Computed values

compound  symmetry  case  method  remark  result  experimental value
LuAuAl  P31m  Ga substituting for Al, 1 in 9  PBEsol  -  density of states N(E) averaged over approximately E_F ± 0.4 eV 0.480 states/eV per atom  -
FrNaH2  P4/nmm  neutral Na vacancy, 32-atom cell  r2SCAN+rVV10  doubtful: the moment doesn't fit the electron count, so bands are partly filled on this k-mesh  total spin magnetic moment of the cell 0.778 Bohr magnetons; largest local spin magnetic moment μ_spin 0.121 Bohr magnetons  -
ordered Mg0.5Cd0.5S0.75Se0.25 (010)  Cm  8.2 Å thick  TASK  -  VBM depth below vacuum 6.4 eV  -
TiMoSe4  Cm  sheet, 2 layers  r2SCAN+D3(BJ)  -  density of states N(E) averaged over approximately E_F ± 0.2 eV 0.527 states/eV per atom  -
SrAuZn2Ga  I4mm  neutral interstitial Ga, 25-atom supercell, elemental reference states  r2SCAN  -  formation energy 1.5 eV  -
CoMn2TiO6  R3  Mg substitutional on Mn (site 1 of 2), 1 in every 8 substituted  PBEsol  doubtful: the moment doesn't fit the electron count, so bands are partly filled on this k-mesh  total spin magnetic moment of the cell 18.34 Bohr magnetons; largest local spin magnetic moment μ_spin 3.698 Bohr magnetons  -
strontium orthostannate  P42/ncm  P substitutional on Sn, 1 in every 4 substituted  r2SCAN  doubtful  total spin magnetic moment of the cell 0.375 Bohr magnetons; largest local spin magnetic moment μ_spin 0.076 Bohr magnetons  -
MoPd12  Im-3  neutral interstitial Mo, 26-atom supercell  vdW-DF-C09  -  density of states N(E) averaged over approximately E_F ± 0.4 eV 1.011 states/eV per atom  -
PtPd4Bi  -  thin (010)-oriented layer, around 8 Å in thickness, indices relative to the ordered structure's axes  PBEsol  -  unit-cell edge length a 4.860 Å; b-axis length 4.897 Å; mean NN distance 2.747 Å; vertical distance between the top and bottom atoms 6.867 Å  -
Mg2Ru2P  P4/mbm  (100) surface, 6.0 Å film  LDA  doubtful: it includes the strain energy of another functional's geometry  surface energy 2.1 J m⁻²  -
BaEuH2Cl2  Imma  -  PBEsol  -  longitudinal wave velocity of the polycrystalline aggregate 3.706 km s⁻¹; transverse elastic wave velocity in the polycrystal 2.080 km s⁻¹; Debye temperature from elastic constants 254.1 K  -
RbLiSnCl6  P312  -  HSE06  -  computed band gap E_g 4.5 eV  -
Cu2C3S3  P-1  -  HSE06  -  polycrystalline shear modulus in the Voigt-Reuss-Hill approximation 22.57 GPa; E_VRH 59.18 GPa; Poisson's ratio (Hill) 0.311  -
Ba3PbMg2F12  Amm2  -  HSE06  -  crystal density 5.576 g/cc; mean NN distance 2.187 Å; unit-cell edge length a 5.666 Å; b-axis length 5.664 Å; length of lattice vector c 16.62 Å; Ba–neighbour distance averaged over the 12 closest atoms 2.877 Å  -
ScPtIn2 (001)  Cmcm  15.1 Å thick  HSEsol  -  density of states N(E) averaged over approximately E_F ± 0.2 eV 0.340 states/eV per atom  -
Cs2SiH6 (11-20)  P-3m1  8.6 Å thick  PBEsol  -  electron affinity χ 2.1 eV  -
CoPtNiSi3 (11-20)  R3m  7.4 Å thick  optB88-vdW  doubtful: the cells may differ in a second way, such as a distortion that only some of them made, so their differences needn't come from the stated change  density of states N(E) averaged over approximately E_F ± 0.2 eV 0.530 states/eV per atom  -
fcc cobalt  -  -  TM  -  computed band gap E_g 0.0 eV  band gap 0 eV (A1, metallic, no gap)
RuPt8  I4/mmm  -  SCAN+rVV10  -  density of states N(E) averaged over approximately E_F ± 0.4 eV 1.437 states/eV per atom  -
NiRh2S4  I41/amd  Bi substitutional on Ni, 1 in every 4 substituted  PBEsol+DMFT  -  largest local d moment surviving at long times in the paramagnet 0.280 Bohr magnetons; largest instantaneous d-shell moment m_inst 1.210 Bohr magnetons  -
beta-boron trioxide  Cmc21  P substitutional on O (3-fold site), 1 in every 18 substituted  r2SCAN  doubtful: the cell isn't fully relaxed  total spin magnetic moment of the cell 1 Bohr magnetons; largest local spin magnetic moment μ_spin 0.319 Bohr magnetons  -
Zr2PtGa3  P63/mmc  neutral Ga vacancy defect, 36-atom supercell, elemental reference states  r2SCAN  -  formation energy 2.1 eV  -
RbGeBr2I  P21/m  neutral Rb vacancy, 30-atom cell  r2SCAN  -  computed widest band gap in the vicinity of the Fermi level 2.159 eV; computed HOMO-LUMO energy gap ΔE_HL 0.353 eV  -
FeAl3  P42/mnm  Os substituting for Fe, 1 in 8  HSE06  -  computed widest band gap in the vicinity of the Fermi level 0.655 eV; computed HOMO-LUMO energy gap ΔE_HL 0.655 eV  -